Computed values

Compound  Method  Remark  Result
glassy Al$_{0.62}$Hf$_{0.38}$O$_{1.25}$N$_{0.293}$  r2SCAN+rVV10  a learned potential made the glass  harmonic vibrational heat capacity per unit mass at 100 K 0.139 J/g·K; harmonic vibrational heat capacity per unit mass at 150 K 0.224 J/g·K; harmonic vibrational heat capacity per unit mass at 200 K 0.297 J/g·K; harmonic vibrational heat capacity per unit mass at 250 K 0.356 J/g·K; harmonic vibrational heat capacity per unit mass at room temperature 0.402 J/g·K; harmonic vibrational heat capacity per unit mass at 400 K 0.463 J/g·K
glassy Hf$_{0.77}$Si$_{0.23}$O$_{1.333}$N$_{0.444}$  r2SCAN+rVV10  a learned potential made the glass  harmonic vibrational heat capacity per unit mass at 500 K 0.350 J/g·K; harmonic vibrational heat capacity per unit mass at 600 K 0.365 J/g·K
glassy (HfO$_{2}$)$_{0.53}$(ZrO$_{2}$)$_{0.34}$(TiO$_{2}$)$_{0.13}$  r2SCAN+rVV10  a learned potential made the glass  harmonic vibrational heat capacity per unit mass at 100 K 0.138 J/g·K; harmonic vibrational heat capacity per unit mass at 150 K 0.211 J/g·K; harmonic vibrational heat capacity per unit mass at 200 K 0.269 J/g·K; harmonic vibrational heat capacity per unit mass at 250 K 0.313 J/g·K; harmonic vibrational heat capacity per unit mass at room temperature 0.344 J/g·K; harmonic vibrational heat capacity per unit mass at 400 K 0.384 J/g·K
glassy Si$_{0.69}$Al$_{0.17}$Ca$_{0.14}$O$_{1.183}$N$_{0.394}$  r2SCAN+rVV10  a learned potential made the glass  harmonic vibrational heat capacity per unit mass at 100 K 0.239 J/g·K; harmonic vibrational heat capacity per unit mass at 150 K 0.393 J/g·K; harmonic vibrational heat capacity per unit mass at 200 K 0.525 J/g·K; harmonic vibrational heat capacity per unit mass at 250 K 0.635 J/g·K; harmonic vibrational heat capacity per unit mass at room temperature 0.727 J/g·K; harmonic vibrational heat capacity per unit mass at 400 K 0.862 J/g·K
glassy (TiO$_{2}$)$_{0.86}$(Nb$_{2}$O$_{5}$)$_{0.075}$(PbO)$_{0.065}$  r2SCAN+rVV10  a learned potential made the glass  harmonic vibrational heat capacity per unit mass at 500 K 0.690 J/g·K; harmonic vibrational heat capacity per unit mass at 600 K 0.715 J/g·K
glassy Si$_{48}$N$_{52}$ (at.%, mass density 2.686 g cm⁻³)  r2SCAN+rVV10  a learned potential made the glass  harmonic vibrational heat capacity per unit mass at 100 K 0.174 J/g·K; harmonic vibrational heat capacity per unit mass at 150 K 0.333 J/g·K; harmonic vibrational heat capacity per unit mass at 200 K 0.481 J/g·K; harmonic vibrational heat capacity per unit mass at 250 K 0.607 J/g·K; harmonic vibrational heat capacity per unit mass at room temperature 0.711 J/g·K; harmonic vibrational heat capacity per unit mass at 400 K 0.861 J/g·K
glassy Si$_{0.66}$B$_{0.27}$Ca$_{0.07}$O$_{1.328}$N$_{0.311}$  r2SCAN+rVV10  a learned potential made the glass  harmonic vibrational heat capacity per unit mass at 500 K 1.01 J/g·K; harmonic vibrational heat capacity per unit mass at 600 K 1.08 J/g·K
amorphous Ta67Ba33 oxide  r2SCAN+rVV10  a learned potential made the glass  harmonic vibrational heat capacity per unit mass at 500 K 0.337 J/g·K; harmonic vibrational heat capacity per unit mass at 600 K 0.348 J/g·K
glassy In$_{19}$Sn$_{11}$Se$_{70}$  r2SCAN+rVV10  a learned potential made the glass  harmonic vibrational heat capacity per unit mass at 100 K 0.206 J/g·K; harmonic vibrational heat capacity per unit mass at 150 K 0.239 J/g·K; harmonic vibrational heat capacity per unit mass at 200 K 0.254 J/g·K; harmonic vibrational heat capacity per unit mass at 250 K 0.262 J/g·K; harmonic vibrational heat capacity per unit mass at room temperature 0.266 J/g·K; harmonic vibrational heat capacity per unit mass at 400 K 0.271 J/g·K
glassy (SiO$_{2}$)$_{0.78}$(P$_{2}$O$_{5}$)$_{0.099}$(GeO$_{2}$)$_{0.121}$  r2SCAN+rVV10  a learned potential made the glass  harmonic vibrational heat capacity per unit mass at 100 K 0.257 J/g·K; harmonic vibrational heat capacity per unit mass at 150 K 0.395 J/g·K; harmonic vibrational heat capacity per unit mass at 200 K 0.511 J/g·K; harmonic vibrational heat capacity per unit mass at 250 K 0.609 J/g·K; harmonic vibrational heat capacity per unit mass at room temperature 0.691 J/g·K; harmonic vibrational heat capacity per unit mass at 400 K 0.818 J/g·K
amorphous Fe84Sn16  r²SCAN  a learned potential made the glass; some cells are partly ordered  harmonic vibrational heat capacity per unit mass at 100 K 0.226 J/g·K; harmonic vibrational heat capacity per unit mass at 150 K 0.293 J/g·K; harmonic vibrational heat capacity per unit mass at 200 K 0.325 J/g·K; harmonic vibrational heat capacity per unit mass at 250 K 0.342 J/g·K; harmonic vibrational heat capacity per unit mass at room temperature 0.353 J/g·K; harmonic vibrational heat capacity per unit mass at 400 K 0.363 J/g·K
glassy Si$_{0.67}$B$_{0.33}$O$_{0.956}$N$_{0.586}$  r2SCAN+rVV10  a learned potential made the glass  harmonic vibrational heat capacity per unit mass at 500 K 1.03 J/g·K; harmonic vibrational heat capacity per unit mass at 600 K 1.12 J/g·K
glassy (In$_{2}$O$_{3}$)$_{0.342}$(SiO$_{2}$)$_{0.362}$(GeO$_{2}$)$_{0.295}$  r2SCAN+rVV10  a learned potential made the glass  harmonic vibrational heat capacity per unit mass at 100 K 0.190 J/g·K; harmonic vibrational heat capacity per unit mass at 150 K 0.278 J/g·K; harmonic vibrational heat capacity per unit mass at 200 K 0.347 J/g·K; harmonic vibrational heat capacity per unit mass at 250 K 0.401 J/g·K; harmonic vibrational heat capacity per unit mass at room temperature 0.443 J/g·K; harmonic vibrational heat capacity per unit mass at 400 K 0.500 J/g·K
glassy Si$_{0.56}$Al$_{0.44}$O$_{1.55}$N$_{0.153}$  r2SCAN+rVV10  a learned potential made the glass  harmonic vibrational heat capacity per unit mass at 500 K 0.987 J/g·K; harmonic vibrational heat capacity per unit mass at 600 K 1.05 J/g·K
glassy 81.5SiO$_{2}$-18.5Na$_{2}$O (mol%)  r2SCAN+rVV10  a learned potential made the glass  harmonic vibrational heat capacity per unit mass at 500 K 1.00 J/g·K; harmonic vibrational heat capacity per unit mass at 600 K 1.06 J/g·K
amorphous Hf39Zr27La26Al8 oxynitride with 42% N  r2SCAN+rVV10  a learned potential made the glass  harmonic vibrational heat capacity per unit mass at 100 K 0.138 J/g·K; harmonic vibrational heat capacity per unit mass at 150 K 0.201 J/g·K; harmonic vibrational heat capacity per unit mass at 200 K 0.250 J/g·K; harmonic vibrational heat capacity per unit mass at 250 K 0.285 J/g·K; harmonic vibrational heat capacity per unit mass at room temperature 0.311 J/g·K; harmonic vibrational heat capacity per unit mass at 400 K 0.344 J/g·K
glassy (HfO$_{2}$)$_{0.354}$(Nb$_{2}$O$_{5}$)$_{0.143}$(WO$_{3}$)$_{0.263}$(ZrO$_{2}$)$_{0.24}$  r2SCAN+rVV10  a learned potential made the glass; the cells have voids  harmonic vibrational heat capacity per unit mass at 500 K 0.415 J/g·K; harmonic vibrational heat capacity per unit mass at 600 K 0.431 J/g·K
glassy (Nb$_{2}$O$_{5}$)$_{0.57}$(La$_{2}$O$_{3}$)$_{0.43}$  r2SCAN+rVV10  a learned potential made the glass  harmonic vibrational heat capacity per unit mass at 100 K 0.188 J/g·K; harmonic vibrational heat capacity per unit mass at 150 K 0.270 J/g·K; harmonic vibrational heat capacity per unit mass at 200 K 0.330 J/g·K; harmonic vibrational heat capacity per unit mass at 250 K 0.374 J/g·K; harmonic vibrational heat capacity per unit mass at room temperature 0.406 J/g·K; harmonic vibrational heat capacity per unit mass at 400 K 0.447 J/g·K
glassy (TiO$_{2}$)$_{0.58}$(HfO$_{2}$)$_{0.37}$(GeO$_{2}$)$_{0.05}$  r2SCAN+rVV10  a learned potential made the glass  harmonic vibrational heat capacity per unit mass at 100 K 0.162 J/g·K; harmonic vibrational heat capacity per unit mass at 150 K 0.254 J/g·K; harmonic vibrational heat capacity per unit mass at 200 K 0.328 J/g·K; harmonic vibrational heat capacity per unit mass at 250 K 0.383 J/g·K; harmonic vibrational heat capacity per unit mass at room temperature 0.425 J/g·K; harmonic vibrational heat capacity per unit mass at 400 K 0.478 J/g·K
glassy (Al$_{2}$O$_{3}$)$_{0.46}$(HfO$_{2}$)$_{0.234}$(ZrO$_{2}$)$_{0.234}$(SiO$_{2}$)$_{0.073}$  r2SCAN+rVV10  a learned potential made the glass  harmonic vibrational heat capacity per unit mass at 100 K 0.170 J/g·K; harmonic vibrational heat capacity per unit mass at 150 K 0.282 J/g·K; harmonic vibrational heat capacity per unit mass at 200 K 0.379 J/g·K; harmonic vibrational heat capacity per unit mass at 250 K 0.456 J/g·K; harmonic vibrational heat capacity per unit mass at room temperature 0.516 J/g·K; harmonic vibrational heat capacity per unit mass at 400 K 0.597 J/g·K
glassy Ge$_{10}$As$_{5}$Te$_{85}$  r2SCAN+rVV10  a learned potential made the glass  harmonic vibrational heat capacity per unit mass at 100 K 0.172 J/g·K; harmonic vibrational heat capacity per unit mass at 150 K 0.190 J/g·K; harmonic vibrational heat capacity per unit mass at 200 K 0.198 J/g·K; harmonic vibrational heat capacity per unit mass at 250 K 0.202 J/g·K; harmonic vibrational heat capacity per unit mass at room temperature 0.204 J/g·K; harmonic vibrational heat capacity per unit mass at 400 K 0.206 J/g·K
amorphous Sb48Ge16Te36  r2SCAN+rVV10  a learned potential made the glass  harmonic vibrational heat capacity per unit mass at 500 K 0.213 J/g·K; harmonic vibrational heat capacity per unit mass at 600 K 0.214 J/g·K
glassy B$_{74}$N$_{26}$ (mass density 2.911 g cm⁻³)  r2SCAN+rVV10  a learned potential made the glass  harmonic vibrational heat capacity per unit mass at 100 K 0.109 J/g·K; harmonic vibrational heat capacity per unit mass at 150 K 0.285 J/g·K; harmonic vibrational heat capacity per unit mass at 200 K 0.501 J/g·K; harmonic vibrational heat capacity per unit mass at 250 K 0.720 J/g·K; harmonic vibrational heat capacity per unit mass at room temperature 0.923 J/g·K; harmonic vibrational heat capacity per unit mass at 400 K 1.25 J/g·K
glassy (SnO$_{2}$)$_{0.701}$(In$_{2}$O$_{3}$)$_{0.299}$  r2SCAN+rVV10  a learned potential made the glass  harmonic vibrational heat capacity per unit mass at 100 K 0.159 J/g·K; harmonic vibrational heat capacity per unit mass at 150 K 0.233 J/g·K; harmonic vibrational heat capacity per unit mass at 200 K 0.292 J/g·K; harmonic vibrational heat capacity per unit mass at 250 K 0.335 J/g·K; harmonic vibrational heat capacity per unit mass at room temperature 0.366 J/g·K; harmonic vibrational heat capacity per unit mass at 400 K 0.406 J/g·K